Computed values

According to r2SCAN+rVV10, SiH3Cl adsorbed on α-cristobalite SiO2(101) with 4.9 single silanols per nm² (coverage 0.61 per nm², intact) has a shortest H···Cl hydrogen-bond distance (surface O-H donor) of 2.34 Å, a largest-magnitude change in Si-Cl bond length on adsorption (signed) of 0.034 Å and a largest-magnitude change in Si-H bond length on adsorption (signed) of -0.006 Å.